DFT results

## Ba3Pd7Ga2 [R-3m]
r2SCAN results
resistivity times mean free path along worst axis: 37.0 ×10⁻¹⁶ Ω m²

## NbIrZnO6 [P4_2nm, No. 102]
r2SCAN results
largest spin moment within a sphere: 0.73 μB
best other order less best altermagnet: -31 meV per magnetic atom

## AmK2Cl6 [P2_1/c, No. 14]
r2SCAN+rVV10 results
site moments (Am): 5.08 μB

## ReCsOF6 [P2_1/c, No. 14]
HSE06 results
calculated band gap: 5.16 eV